Computed values

Task: estimate the DFT-PBE result for NbRu3O8 (Cmmm).
Answer: longest distance from Ru to its first shell of neighbours 2.032 Å